First-principles data

compound & symmetry & functional & remark & ratio of bulk modulus to shear modulus & longitudinal elastic wave velocity (v$_{l}$) [km/s] & transverse sound velocity [km/s] & Debye-averaged speed of sound [km/s] & Θ$_{D}$ [K] & lower limit of lattice thermal conductivity [W/m-K] \\
\hline
tetragonal KTlMg$_{2}$F$_{6}$ & P4/mmm, no. 123 & DFT (r2SCAN) & - & 1.70 & 5.23 & 3.00 & 3.34 & 421 & 1.1 \\
orthorhombic Ba$_{3}$(CO$_{3}$)Cl$_{4}$ & Pnma, no. 62 & DFT (r2SCAN) & - & 2.20 & 3.71 & 1.98 & 2.21 & 232 & 0.53 \\
monoclinic Sc$_{3}$MgN & Pm, no. 6 & DFT (r2SCAN) & metallic, and in good metals electrons carry most of the heat & 1.93 & 6.45 & 3.57 & 3.98 & 444 & 1.1 \\
monoclinic ordered Mg$_{3}$In$_{0.5}$Ga$_{0.5}$ & C2/m, no. 12 & DFT (r2SCAN) & metallic, and in good metals electrons carry most of the heat & 2.06 & 4.82 & 2.61 & 2.92 & 313 & 0.73 \\
tetragonal Ca$_{5}$Pd$_{4}$Pt & P4/mmm, no. 123 & DFT (r2SCAN) & metallic, and in good metals electrons carry most of the heat & 2.56 & 3.92 & 1.99 & 2.23 & 239 & 0.57 \\
orthorhombic Ta$_{14}$NbRh & Cmmm, no. 65 & DFT (r2SCAN) & metallic, and in good metals electrons carry most of the heat & 3.21 & 4.27 & 2.01 & 2.26 & 258 & 0.68 \\
monoclinic Ca$_{4}$InGe$_{4}$ & C2/c, no. 15 & DFT (r2SCAN) & metallic, and in good metals electrons carry most of the heat & 1.36 & 4.86 & 2.96 & 3.27 & 335 & 0.71 \\
Ba3CaNi & Pm-3m & DFT (r2SCAN) & metallic, and in good metals electrons carry most of the heat & 1.59 & 2.83 & 1.65 & 1.83 & 150 & 0.26 \\
hexagonal FeCo$_{5}$Ge$_{3}$ & P6$_{3}$/mcm, no. 193 & DFT (r2SCAN) & metallic, and in good metals electrons carry most of the heat & 3.26 & 5.43 & 2.53 & 2.85 & 375 & 1.1 \\
delafossite CuGaO2 & R-3m & DFT (r2SCAN) & - & 2.65 & 6.46 & 3.23 & 3.63 & 487 & 1.5 \\
orthorhombic Sc$_{3}$GaAl & Cmcm, no. 63 & DFT (r2SCAN) & metallic, and in good metals electrons carry most of the heat & 1.85 & 5.82 & 3.26 & 3.63 & 397 & 0.93 \\
tetragonal ZrCuP & I4/mmm, no. 139 & DFT (r2SCAN) & metallic, and in good metals electrons carry most of the heat & 2.03 & 6.05 & 3.30 & 3.68 & 443 & 1.2 \\
Sc2ZrPd & P4/mmm & DFT (r2SCAN) & metallic, and in good metals electrons carry most of the heat & 2.32 & 4.87 & 2.55 & 2.85 & 308 & 0.73 \\
hexagonal Rh$_{3}$InGe$_{2}$ & P6$_{3}$/mmc, no. 194 & DFT (r2SCAN) & metallic, and in good metals electrons carry most of the heat & 2.85 & 4.83 & 2.36 & 2.65 & 315 & 0.85 \\
rhombohedral RuIrPd$_{2}$ & R3m, no. 160 & DFT (r2SCAN) & metallic, and in good metals electrons carry most of the heat & 2.53 & 5.14 & 2.61 & 2.93 & 359 & 0.98 \\
SrAu2ZnAl & I-4m2 & DFT (r2SCAN) & metallic, and in good metals electrons carry most of the heat & 3.99 & 3.35 & 1.45 & 1.64 & 176 & 0.45 \\
orthorhombic MgGa$_{4}$S$_{7}$ & Pmn2$_{1}$, no. 31 & DFT (r2SCAN) & - & 1.41 & 4.25 & 2.57 & 2.84 & 294 & 0.63 \\
triclinic C$_{20}$H$_{36}$NiS$_{8}$ & P$\bar{1}$, no. 2 & r2SCAN+rVV10 & - & 2.00 & 3.34 & 1.83 & 2.04 & 280 & 0.83 \\
Ti3Pt4Bi4 & I-42m & DFT (r2SCAN) & - & 2.98 & 3.81 & 1.83 & 2.06 & 216 & 0.52 \\
tetragonal Pd$_{8}$Se & I4/mmm, no. 139 & DFT (r2SCAN) & metallic, and in good metals electrons carry most of the heat & 7.70 & 4.21 & 1.40 & 1.59 & 191 & 0.64 \\
EuScO3 & Pnma & DFT (r2SCAN) & - & 2.01 & 6.62 & 3.62 & 4.04 & 517 & 1.4 \\
monoclinic CuV$_{5}$O$_{12}$ & C2, no. 5 & r2SCAN+U & - & 2.18 & 5.70 & 3.04 & 3.40 & 428 & 1.2 \\
hexagonal Ti$_{5}$Ga$_{3}$S & P6$_{3}$/mcm, no. 193 & DFT (r2SCAN) & metallic, and in good metals electrons carry most of the heat & 1.39 & 6.72 & 4.07 & 4.50 & 534 & 1.3 \\
rhombohedral NiTe & R$\bar{3}$m, no. 166 & r2SCAN+rVV10 & metallic, and in good metals electrons carry most of the heat & 2.17 & 3.23 & 1.72 & 1.93 & 208 & 0.49 \\